Q: What does PBEsol+D3(BJ) give for the (11-20) surface of wurtzite GaP (space group P63mc) (3.9 Å film)?
A: The surface energy per unit area is 0.92 J m⁻².
In experiments on GaP (F-43m), the surface energy is 2 J/m² (single crystal, (111) face, indentation bend fracture).

Q: What does DFT-PBEsol give for the (100) surface of Cd3Hg2Se5 (space group I-4m2) (8.7 Å film)?
A: The surface energy per unit area is 0.27 J m⁻².

Q: What does DFT-PBEsol give for the (100) facet of ScVAlAs (scandium vanadium aluminum arsenide) (space group No. 31) (7.5 Å film)?
A: The surface energy per unit area is 1.44 J m⁻².

Q: What does DFT-r2SCAN give for the (110) surface of RhTaO4 (space group I41md) (9.5 Å film)?
A: The surface energy per unit area is 1.55 J m⁻².